Simulation summary

PdCu (R-3m), at the lattice parameters of PdAg; r2SCAN+D3(BJ)-ATM; density of states within about 0.2 eV of the Fermi level 0.517 states/eV per atom; mean Fermi velocity 6.064 10⁵ m/s; Drude plasma energy (mean over directions) 6.112 eV; Drude plasma energy (in the basal plane) 6.293 eV; Drude plasma energy (along c) 5.734 eV; resistivity times mean free path, ρλ (mean over directions) 9.042 10⁻¹⁶ Ω m²
Ta2WCN2 (Pm), at the lattice parameters of Ta2NbCN2; r2SCAN+SOC; density of states within about 0.2 eV of the Fermi level 0.139 states/eV per atom
ordered AgInSe1.5Te0.5 (C2); PET-OMAD-S+D3(BJ) (machine-learned potential); volume 28 Å³/atom
ordered Hf0.5Ti0.5GeO4 (Cmmm); v2-sregTM; computed band gap 1.7 eV